Within PBE+D3(BJ), ZnSnN2 (zinc tin nitride) (space group No. 187) (on the lattice of ZnGeN2) is found to have an average nearest-neighbor distance of 1.879 Å and an average Sn-site bond length (3 nearest neighbors) of 1.879 Å.